Compound & Symmetry & Theory & Remark & Formation energy [eV/atom] \\
\hline
rhombohedral Zn$_2$Hg$_2$S$_3$Se & R3m, no. 160 & PBE & - & -0.44 \\
trigonal CoRu$_2$Ni & P3m1, no. 156 & LDA & doubtful: it includes the strain energy of another functional's geometry & 0.12 \\
GeBiSbTe₄ & I4̄m2, No. 119 & SCAN & doubtful: it includes the strain energy of another functional's geometry & 0.00 \\
tetragonal CsMnF$_4$ & P4/n, no. 85 & PBE+U & - & -2.97 \\
tetragonal TiZrC$_2$ & P4/mmm, no. 123 & PBE & - & -0.81 \\
TiSSe & P-3m1 & rev-vdW-DF2 & - & -1.21 \\
Y2MnCoO6 & P-6m2 & r2SCAN & not the ground state; doubtful: it includes the strain energy of another functional's geometry & -2.70 \\
tetragonal SnGeO$_2$ & P4/nmm, no. 129 & r2SCAN & doubtful: it includes the strain energy of another functional's geometry & -1.21 \\